First-principles data

According to HSE06, a Ga vacancy near the interface of Al2O3 on Ga-terminated GaAs(001) (3.2 Å into the GaAs from interface 1, the upper cation-terminated (001) face of GaAs against Al2O3, at a site bonded to 4 As) (remark: one site in one model; the defect moves or rebonds away from this site; this method missed its lab check) has an isotropic 75As hyperfine parameter at the most spin-polarized atom in charge state +2 of 666.2 MHz.